First-principles data

r²SCAN run on Y3Mg3CuGe2 (yttrium magnesium copper germanide) (#189) finished: B0 = 72 GPa
r²SCAN run on YMnRuSi2 (I-4m2) finished: principal EFG component Vzz at the Y site = -4.32 ×10²¹ V/m², EFG asymmetry (Y) = 0.00, principal EFG component Vzz at the Mn site = 2.25 ×10²¹ V/m², EFG asymmetry (Mn) = 0.00, size of the Mn NMR quadrupolar coupling CQ = 18.0 MHz, frequency of the uppermost Mn NQR line = 5.39 MHz
r2SCAN with spin–orbit coupling run on Na4Sc3AlO8 (sodium scandium aluminum oxide) (#166) finished: spin splitting ΔEVB = 0.00 meV, valence-band spin-splitting strength αv = 0.00 eV Å, conduction-band spin splitting = 0.00 meV, conduction band spin splitting parameter αc = 0.00 eV Å
r²SCAN run on YBiO2F2 (P-4m2) finished: n(Y 4d) per atom summed over filled states = 1.0, occupied Y 4d band center relative to the valence band maximum = -4.31 eV, n(Bi 6s) per atom summed over filled states = 1.8, occupied Bi 6s band center relative to the valence band maximum = -8.46 eV, n(Bi 6p) per atom summed over filled states = 1.2, occupied Bi 6p band center relative to the valence band maximum = -4.24 eV